Computed values

the Si vacancy on Si-terminated C49 ZrSi2(130), ideal cut, lowest-energy termination; r2SCAN meta-GGA (remark: this method missed its lab check on pure metals' adatoms; this ideal face wouldn't be stable in equilibrium); migration barrier (along [001]) 0.17 eV
TaSi2 (space group P6222), W migration by the vacancy mechanism, on Ta's site, paired with a vacancy of Ta; RPBE on r²SCAN geometries (remark: not checked against measurements; a lower path may be missing; activation energies built on it missed their lab check); migration barrier (in all three dimensions) 5.49 eV; top of the highest hop in which the guest moves (above the lowest guest-vacancy pair) 5.49 eV
anatase TiO2, chlorine diffusing interstitially, path: the lowest for long-range travel within one plane, charge -1; DFT (PBEsol) (remark: not checked against measurements); migration barrier 0.54 eV
TiSi2 (space group Fddd), rhodium diffusion via vacancies, substituting for Ti, as a complex with a vacant Ti site, axes ordered a < b < c; optB86b-vdW on r²SCAN geometries (remark: not checked against measurements; an upper bound; activation energies built on it missed their lab check); migration barrier (along [1-10]) 3.90 eV; upper bound on the migration barrier (within the (001) plane) 4.17 eV; upper bound on the migration barrier (in all three dimensions) 4.17 eV; top of the highest hop in which the guest moves (above the lowest guest-vacancy pair) 3.66 eV
diffusion of the Al vacancy along the (211) twin boundary in θ-CuAl2; r2SCAN meta-GGA (remark: not checked against measurements); migration barrier (along [01-1]) 0.68 eV; migration barrier (in the plane, perpendicular to [01-1]) 0.68 eV; migration barrier in the easiest direction minus the bulk's 0.12 eV; migration barrier in the easiest direction minus the bulk's, plus the segregation energy -0.44 eV
diamond cubic Si, titanium diffusing interstitially, path: the lowest for long-range travel, charge 0; r2SCAN meta-GGA (remark: an unconfirmed saddle); migration barrier 1.82 eV
β-Si3N4 (space group P6_3/m), hydrogen diffusing interstitially, path: the lowest for long-range travel along one line, charge -1; r2SCAN meta-GGA (remark: not checked against measurements); migration barrier 0.74 eV; migration volume (positive if pressure raises the barrier) -4.5 Å³; slope of the migration barrier with tensile biaxial strain in the (001) plane 202 meV/%; slope of the migration barrier with tensile strain under uniaxial stress along [100] (minimum over orientations) 15 meV/%; slope of the migration barrier with tensile strain under uniaxial stress along [100] (maximum over orientations) 103 meV/%
Ti2AlN (space group P6_3/mmc), copper diffusion via vacancies, occupying the Al lattice site, associated with a missing Al atom; HSE06 on r²SCAN geometries (remark: not checked against measurements; a hybrid on so coarse a k-mesh is unreliable in a metal; activation energies built on it missed their lab check); migration barrier (within the (001) plane) 0.79 eV